| compound | space group | functional | result | experiment |
|---|---|---|---|---|
| half-Heusler HfCoSb | F-43m | r2SCAN+rVV10 | density 11.00 g/cm³; energy above competing phases -251 meV/atom; cohesive energy 5.53 eV/atom | - |
| ilmenite-type cobalt(II) titanate | - | r2SCAN+U | density 4.97 g/cm³; energy above competing phases -1 meV/atom | density 5 g/cm³ (rhombohedral, 298 K) |
| monoclinic Ba5Ge2N6 | C2/c, No. 15 | r2SCAN+rVV10 | density 5.87 g/cm³; energy above competing phases -3 meV/atom; cohesive energy 4.48 eV/atom | - |
| monoclinic Y7Cr8O24 | Pm, No. 6 | r2SCAN meta-GGA | density 5.53 g/cm³; energy above competing phases 37 meV/atom; cohesive energy 6.24 eV/atom | - |